molybdenum ruthenium silicide MoRu3Si2 (P4/mmm, No. 123) by hybrid DFT (HSE06) (remark: doubtful: it includes the strain energy of another functional's geometry) → enthalpy of formation -0.60 eV atom⁻¹